Computed values

formula	symmetry	case	theory	remark	highest-frequency Γ mode without LO–TO splitting [cm⁻¹]
NbPt$_2$	Cmcm, orthorhombic	-	SevenNet-0 (machine-learned potential)	without LO-TO splitting	149
orthorhombic CsPbBr$_3$	-	ε_[010] = -1.6%, uniaxial	r²SCAN	without LO-TO splitting	148
Ru$_2$PtAl$_3$	Cmmm, orthorhombic	under 1.5 GPa	HSE	without LO-TO splitting	359
Y$_2$In$_2$GaN$_5$	R$\bar{3}$m, rhombohedral	-	CHGNet 0.3.0 (machine-learned potential)	without LO-TO splitting	507
Zr$_2$S	P6$_3$/mmc, hexagonal	ε_[0001] = +1.5%, uniaxial	HSE	without LO-TO splitting	321
HfTaNiSi$_3$	Amm2, orthorhombic	-	GGA-PBEsol	without LO-TO splitting	395
Ge$_2$STe	R3m, rhombohedral	under 2 GPa	DFT-LDA	without LO-TO splitting	205
MgAg2SnSe4	P-42m	-	r²SCAN	without LO-TO splitting	286